Calculated properties

K2TlBi (Fm-3m)
functional: PBE
formation energy from the elements: -0.24 eV per atom